Hf6PtAl2 (P-62m) by r2SCAN meta-GGA => atomic volume 20.1 A^3/atom
Ir2Cu2Zn5 (P-1) by r2SCAN meta-GGA => atomic volume 13.2 A^3/atom
Bi2CoRhO6 (P21/c) by r2SCAN+U => atomic volume 12.2 A^3/atom
Pb2TcBr8 (C2/m) by r2SCAN+rVV10 => atomic volume 33.2 A^3/atom
PbCuCmSe3 (Cmcm) by r2SCAN+rVV10 => atomic volume 24.5 A^3/atom
Ti2CSb (P63/mmc) by r2SCAN meta-GGA => atomic volume 14.9 A^3/atom
La6In5Sn (Cmmm) by r2SCAN meta-GGA => atomic volume 30.9 A^3/atom
MoRhIr2 (Ama2) by r2SCAN meta-GGA => atomic volume 14.2 A^3/atom